| compound | method | C-H distance in the transition state (breaking bond) [Å] | H-O distance in the transition state (forming bond) [Å] | magnitude of the transition state's imaginary frequency (rigid slab) [cm-1] | net Bader charge on the adsorbate in the transition state [e] | zero-point correction to the forward barrier [eV] |
|---|---|---|---|---|---|---|
| step in which adsorbed CH2CCHC and adsorbed O react to give adsorbed CHCCHC and adsorbed OH on Ru(0001) | rev-vdW-DF2 | 1.47 | 1.30 | 1581 | -1.56 | -0.16 |